Calculated properties

[DFT (r2SCAN)] Sr2AgSn5 (I4mm): ρλ figure of merit along the worst transport axis = 50.0 ×10⁻¹⁶ Ω m²